Computed values

DFT-PBEsol run on Ba2Sr6Ca [C2/m] finished: Debye temperature derived from elastic moduli = 123.4 K
vdW-DF2 run on FeSn2Y6(10-10) slab [P-62m], film thickness 7.0 Å (remark: doubtful: it includes the strain energy of another functional's geometry) finished: surface energy = 1.0 J/m^2